Computed values

Sc2Co3Ir3B4 [P6/mmm] (+2.25% shear strain between [1-100] and [0001]) was studied in r2SCAN, where its density of states within about 0.4 eV of the Fermi level equals 0.401 states/eV per atom, its spin polarisation near the Fermi level equals 19.78 %, its largest spin moment on one atom equals 0.731 μB, its energy relative to the unstrained cell equals 2.546 meV/atom and its shear stress equals 3.096 GPa.

AlCoIr6 [P4/mmm, tetragonal] was studied in PBEsol, where its density of states within about 0.4 eV of the Fermi level equals 0.820 states/eV per atom.

Within OFR2, Ti15Al6Bi2As [Fmmm] (on the lattice of Ti15In6Bi2As) is found to have a density of states within about 0.4 eV of the Fermi level of 0.956 states/eV per atom.

Within r²SCAN+rVV10, Pt2S8SnV [P3m1, trigonal] is found to have a density of states within about 0.4 eV of the Fermi level of 0.267 states/eV per atom, a spin polarisation near the Fermi level of 68.49 % and a largest spin moment on one atom of 1.389 μB.

Ag9InSn2 [P-6m2] was studied in WC, where its density of states within about 0.4 eV of the Fermi level equals 0.315 states/eV per atom.

ordered Sn0.125Si0.875 [R-3m, rhombohedral] (fixed GeSi7 cell) was studied in WC, where its density of states within about 0.4 eV of the Fermi level equals 0.164 states/eV per atom.

Within BEEF-vdW, Y2Zn17 [R-3m, rhombohedral] (biaxially strained by +2.4% in the (0001) plane, cell otherwise fixed) is found to have a density of states within about 0.4 eV of the Fermi level of 0.285 states/eV per atom, an energy relative to the unstrained cell of 9.500 meV/atom and a mean in-plane stress, positive in tension of 3.897 GPa.

Al4Co10NiPt [Imm2, orthorhombic] (uniaxial [100] strain of -4.5%) was studied in r2SCAN (remark: doubtful: the cells may be in different spin or electronic states, so their differences needn't come from the stated change), where its density of states within about 0.4 eV of the Fermi level equals 0.877 states/eV per atom, its spin polarisation near the Fermi level equals -66.45 % and its largest spin moment on one atom equals 1.661 μB.

Within TASK, KO6PbTi2 [C2/c, monoclinic] is found to have a density of states within about 0.4 eV of the Fermi level of 0.195 states/eV per atom.

Within rev-vdW-DF2, ordered ZrPtSe2.5Te1.5 [Pm, monoclinic] (uniaxial [100] strain of -1.6%) is found to have a density of states within about 0.4 eV of the Fermi level of 0.278 states/eV per atom, an energy relative to the unstrained cell of 1.515 meV/atom and a uniaxial stress, positive in tension of -1.211 GPa.

W3TaS2Se4Te2 [P3m1] (P3m1 order with 4% unlike pairs) was studied in LDA, where its density of states within about 0.4 eV of the Fermi level equals 0.233 states/eV per atom.

Cu5Ni4Ru3 [P3m1, trigonal] was studied in HSE06, where its density of states within about 0.4 eV of the Fermi level equals 0.386 states/eV per atom, its spin polarisation near the Fermi level equals -44.99 % and its largest spin moment on one atom equals 1.664 μB.

Cu3S2Se [P-4m2] was studied in r2SCAN, where its density of states within about 0.4 eV of the Fermi level equals 0.744 states/eV per atom.

Mn3Co2PtNi2 [Fmm2] was studied in r2SCAN (remark: doubtful: it relaxed to a cell whose proportions differ from the given one's by over 8%), where its density of states within about 0.4 eV of the Fermi level equals 0.633 states/eV per atom, its shear modulus (Hill average) equals 73.52 GPa, its Young's modulus (Hill average) equals 189.7 GPa, its largest spin moment on one atom equals 3.814 μB, its Poisson's ratio (Hill average) equals 0.290 and its longitudinal speed of sound in a polycrystal equals 5.032 km/s.

Within r²SCAN+D3(BJ), Nb2S8SnV [Pmm2, orthorhombic] is found to have a density of states within about 0.4 eV of the Fermi level of 0.316 states/eV per atom and a largest spin moment on one atom of 1.351 μB.

Within TM, PtSe2O6F2 [P-3] (on the lattice of PtS2O6F2) is found to have a density of states within about 0.4 eV of the Fermi level of 0.380 states/eV per atom.

Pb5Se5S [C2/m] was studied in MS-PBEl, where its density of states within about 0.4 eV of the Fermi level equals 0.531 states/eV per atom.

Within LDA, ordered Ag2In0.5Ga0.5 [Cmcm, orthorhombic] is found to have a density of states within about 0.4 eV of the Fermi level of 0.245 states/eV per atom.

Within MS0, ordered Hf0.6Ti0.4Se1.8Te0.2 [P3m1, trigonal] is found to have a density of states within about 0.4 eV of the Fermi level of 0.206 states/eV per atom.

Within r2SCAN, CoNiPd2Sb8 [P-1, triclinic] (+0.75% equibiaxial strain in (001)) is found to have a density of states within about 0.4 eV of the Fermi level of 0.430 states/eV per atom, an energy relative to the unstrained cell of 1.529 meV/atom and a mean in-plane stress, positive in tension of 1.386 GPa.

NNiScSe [P4/mmm, tetragonal] was studied in r²SCAN-L (remark: doubtful: a missing or small moment may come from starting with too little spin, or none), where its density of states within about 0.4 eV of the Fermi level equals 0.480 states/eV per atom.

W3MoCu2Al10 [P4/mmm] (+0.5% biaxial strain in the (001) plane) was studied in r2SCAN (remark: doubtful: the average over energy may be far from the value at the Fermi level itself, and can even change the other way), where its density of states within about 0.4 eV of the Fermi level equals 0.126 states/eV per atom.

AsC2Ti3 [P63/mmc, hexagonal] (-1% equibiaxial strain in (10-10)) was studied in PBEsol, where its density of states within about 0.4 eV of the Fermi level equals 0.425 states/eV per atom, its energy relative to the unstrained cell equals 1.994 meV/atom and its mean in-plane stress, positive in tension equals -3.010 GPa.

LiNbIrAl [P4/nmm] was studied in HISS, where its density of states within about 0.4 eV of the Fermi level equals 0.226 states/eV per atom.

Ge4Ir5RuTa2 [I4/mmm, tetragonal] (+2.4% equibiaxial strain in (001)) was studied in LDA, where its density of states within about 0.4 eV of the Fermi level equals 0.630 states/eV per atom.

CoO3Pd [R3c, rhombohedral] (R3 configuration, 100% heteroatomic pairs) was studied in OFR2, where its density of states within about 0.4 eV of the Fermi level equals 0.576 states/eV per atom.

Within MGGAC, TaNbW2Si4C8 [Cm] is found to have a density of states within about 0.4 eV of the Fermi level of 0.304 states/eV per atom.

AlCuFe [P4/nmm, tetragonal] (++−− spin pattern) was studied in HSE06, where its density of states within about 0.4 eV of the Fermi level equals 0.267 states/eV per atom and its largest spin moment on one atom equals 2.657 μB.

BeGeTe4Tl2 [I-42m, tetragonal] (I-42m configuration, 33% heteroatomic pairs) was studied in LAK, where its density of states within about 0.4 eV of the Fermi level equals 0.247 states/eV per atom.

Within optB86b-vdW, Al6NiRh5 [Cmmm, orthorhombic] is found to have a density of states within about 0.4 eV of the Fermi level of 0.404 states/eV per atom.

Within rVV10, C5Ge2Si7 [R3m, rhombohedral] (under 1 GPa) is found to have a density of states within about 0.4 eV of the Fermi level of 0.198 states/eV per atom.

AsO2 [Im-3m] was studied in r²SCAN+D3(BJ), where its density of states within about 0.4 eV of the Fermi level equals 0.434 states/eV per atom.